First-principles data

- O vacancy near the SiO2/Si0.75Ge0.25(110) interface, Si0.75Ge0.25 coherently strained to Si, 5.5 Å deep in the a-SiO2 layer measured from interface 2, bonded to 2 Si: DFT-r2SCAN (remark: one site in one model; one charge is only metastable; the same calculation in HSE06 missed its lab check) E(+1/0) − EV, with EV of Si0.75Ge0.25 -2.00 eV